DFT results

With PBE, we obtain for BaZnPF (P4/nmm) a hole mass (harmonic mean over directions) of 0.484 m_e, a shear modulus (Hill average) of 30.07 GPa, a Young's modulus (Hill average) of 76.10 GPa, an elastic constant C11 of 106.4 GPa and an elastic constant C12 of 26.50 GPa.